Calculated properties

ordered CdSe0.75Te0.25 in #156, uniaxial [0001] strain of -3%; PET-OMat-S+D3(BJ) (machine-learned potential); lowest q = 0 optical phonon frequency ν_opt (minus sign if imaginary) 21.71 cm⁻¹
ZrSnSe3Te, sheet, +3% equibiaxial in-plane strain; PBEsol; lowest q = 0 optical phonon frequency ν_opt (minus sign if imaginary) 41.41 cm⁻¹
rock-salt LiH, uniaxial [110] strain of +1.5%; LDA; lowest q = 0 optical phonon frequency ν_opt (minus sign if imaginary) 634.5 cm⁻¹
AgO in #131, biaxial ε∥ = -1.6%, (001) plane; PET-OMAD-S (machine-learned potential); lowest q = 0 optical phonon frequency ν_opt (minus sign if imaginary) 111.7 cm⁻¹
ordered Sc0.25Ga0.25Al0.5N in #111; r2SCAN; lowest q = 0 optical phonon frequency ν_opt (minus sign if imaginary) 230.2 cm⁻¹
MoSeTe, sheet; Stillinger-Weber (force field); lowest q = 0 optical phonon frequency ν_opt (minus sign if imaginary) 97.18 cm⁻¹
AlN in F-43m, -1% biaxial strain in the (111) plane; PBE; lowest q = 0 optical phonon frequency ν_opt (minus sign if imaginary) 645.5 cm⁻¹; average electronic part of the relative permittivity 4.604; directionally averaged long-wavelength refractive index 2.146; birefringence (ne − no) 0.011 [experiment: unstrained AlN (P63mc): refractive index = 2.15 (at 413.3 nm); unstrained AlN (zinc blende, F-43m): electronic permittivity = 4.2]
FeCoPd2 in #47; EAM (force field); lowest q = 0 optical phonon frequency ν_opt (minus sign if imaginary) 93.15 cm⁻¹
GaAl3N4 in P-43m; PBEsol; lowest q = 0 optical phonon frequency ν_opt (minus sign if imaginary) 242.7 cm⁻¹; average electronic part of the relative permittivity 4.904; directionally averaged long-wavelength refractive index 2.215; birefringence (ne − no) 0.000
ordered Ge0.5Si2Sn0.5C2 in #156; SevenNet-0 (machine-learned potential); lowest q = 0 optical phonon frequency ν_opt (minus sign if imaginary) 61.96 cm⁻¹
AlBNSb in #25; PBE; lowest q = 0 optical phonon frequency ν_opt (minus sign if imaginary) 117.9 cm⁻¹
Sr5Zn4Al in P4/mmm; PBEsol; lowest q = 0 optical phonon frequency ν_opt (minus sign if imaginary) 41.68 cm⁻¹